At the r2SCAN level, an O atom (bonded to 2 Ga and 1 Zn; 2.93 Å from the defect) at interstitial H (charge -1; as H on metal; nearest metals Ga at 1.6 Å, Zn at 2.0 Å, Ga at 2.8 Å, In at 3.0 Å and Ga at 3.3 Å) in am-InGaZnO4 (remark: such values missed their lab check; a learned potential made the glass; usually not the lowest form at this charge; includes a lasting rearrangement of the glass; the sign means little, as η is near 1) shows a quadrupole coupling C_Q of ¹⁷O of -4.12 MHz and a field-gradient asymmetry η of 0.98.